Compound  System  Method  Remark  Result
the gas-phase reaction MoCl5 + HOSiH2OSiH2OH → Mo(OSiH2OSiH2OH)Cl4 + HCl  path: proton relay through the neighboring OH; second reactant: a molecular model of a pair of neighbouring silanols; surface modeled: silica  PW6B95-D3(BJ)//ωB97X-D3(BJ)  not checked against measurements; the direct proton transfer may be lower  activation enthalpy at 298 K (from separated reactants, doublet path) -18.3 kJ/mol
gas-phase reaction Al(CH3CH(CH3)O)(N(CH3)2)2 → AlH(N(CH3)2)2 + CH3C(CH3)O  -  r²SCAN+rVV10//PBE0-D3(BJ)  the same calculation in ωB97M-V missed its lab check on main-group barriers; the saddle lies below the separated products  activation enthalpy at 298 K (one step) 137.2 kJ/mol